First-principles data

formula; symmetry; functional; ⟨q_Bader⟩(Sc) [e]; ⟨q_Bader⟩(Pd) [e]; ⟨q_Bader⟩(Sb) [e]
ScPd6Sb2; #12; DFT (r2SCAN); 1.61; -0.37; 0.30